Within DFT-LDA, Ge₃ScGaTe₆ (space group R3m) is found to have a formation energy from the elements of -0.36 eV/atom.
Mo₄AlSiN₂ (space group P6̄m2) was studied in r²SCAN, where its mean atomic volume equals 12.5 A^3/atom.
Within r²SCAN, LaPtSb (space group Cmcm) is found to have a theoretical Eg of 0.00 eV.
infinite-layer CaFeO₂ (space group P4/mmm) (using the CaCuO₂ cell parameters) was studied in HSE, where its lowest ω_opt(Γ) (< 0 if imaginary) equals -268.8 cm^-1.
TiIrRhSn (space group I-4m2) was studied in HSE (remark: doubtful: differences from other cells or methods may come from unequal k-meshes, smearings or other settings; without LO-TO splitting), where its top zone-centre optical mode equals 267 cm^-1.
Within r²SCAN, GaAlSe₃ (space group R32) (using the GaAlS₃ cell parameters) is found to have a theoretical minimum direct energy gap of 1.374 eV.
CdSiN2 (space group I-42d) (-2.25% biaxial strain in the (001) plane) was studied in PET-OMAD-S (machine-learned potential), where its E_strained − E_unstrained equals 8.034 meV per atom and its average in-plane stress (σxx + σyy)/2 (tensile > 0) equals -4.967 GPa.
GaAl₂P₃ (space group P3m1) (-1.2% (0001) biaxial strain) was studied in DD-RSH-CAM, where its theoretical minimum direct energy gap equals 3.286 eV.
A15 tungsten (+1.2% (110) biaxial strain) was studied in r²SCAN (remark: without LO-TO splitting), where its top zone-centre optical mode equals 244 cm^-1.
Within DFT-LDA, Hf2TaNbC4 (space group I4/mmm) is found to have an electronic density of states near the Fermi level (within about 0.2 eV) of 0.296 states/eV per atom.
Within r²SCAN, V₆Pd₂CuAu (space group Amm2) (-3% axial strain in the [001] direction) is found to have a lowest ω_opt(Γ) (< 0 if imaginary) of 63.17 cm^-1.
La₂CuAuZn₄Ge₂ (space group Amm2) was studied in HSE12s, where its theoretical Eg equals 0.00 eV.
Ba2Y2Ag2SeS5 (space group Cm) was studied in r²SCAN, where its lowest ω_opt(Γ) (< 0 if imaginary) equals 16.43 cm^-1, its average ε∞ equals 6.087 and its long-wavelength refractive index n∞ averaged over polarisation directions equals 2.467.
Within optB86b-vdW, Cd₃SnSeTe₃ (space group R3m) (remark: doubtful: it includes the strain energy of another functional's geometry) is found to have a formation energy from the elements of -0.29 eV/atom.
Within HSE, In₅GaP₄Sb₂ (space group C222) (+0.5% axial strain in the [010] direction) is found to have a mean atomic volume of 27.6 A^3/atom.
Cs2KOI (space group P4/mmm) was studied in r²SCAN, where its electron band mass equals 0.40 m_0.